Simulation summary

formula & space group & functional & volume [Å³/atom] \\
\hline
GdCuF$_{6}$ & No. 87 & DFT (r2SCAN) & 16.3 \\